Computed values

According to DFT (r2SCAN), an Al vacancy adjacent to Si incorporated on the Al sublattice (V_Al–Si_Al) in theta-Al2O3 (C2/m) (remark: the host may rearrange around Si_Al–v_Al(0); the host may rearrange around Si_Al–v_Al(-1)) has a trap level Et − Ev (0/−1) of 0.47 eV.
According to r²SCAN with HSE06 band edges, F on S's site in Cu2HgGeSe2S2 (C2) (in the growth that favours it most) has a ΔHf (EF = E_VBM + Eg/2) of 0.80 eV.